Simulation summary

- YAG (yttrium aluminum garnet), Mg-for-Y substitution (Mg_Y): DD-RSH-CAM distance from the Mg atom to its nearest neighbour, O (charge +3) 1.96 Å, displacement of the Mg atom from the lattice site (charge +3) 0.67 Å, distance from the Mg atom to its nearest neighbour, O (charge +2) 2.05 Å, displacement of the Mg atom from the lattice site (charge +2) 0.53 Å, distance from the Mg atom to its nearest neighbour, O (charge +1) 2.13 Å, displacement of the Mg atom from the lattice site (charge +1) 0.44 Å